formula & symmetry & system & expt. & theory & computed smallest direct gap [eV] \\
\hline
Cs2Cd2SnTe4 & C2/m & - & - & HSE06 & 1.823 \\
CsYIn$_{2}$I$_{4}$Br$_{2}$ & P1, #1 & +2% strain along the [001] axis, no transverse cell relaxation & - & PBEsol & 2.401 \\
Ag3Mg2BiO6 & C2/m & - & - & HSE06 & 1.571 \\
chalcostibite copper antimony disulfide & Pnma, #62 & under 4 GPa & CuSbS2 (Pnma) at ambient pressure: smallest direct gap = 1.6 eV (300 K, optical absorption) & HSE06 & 1.818 \\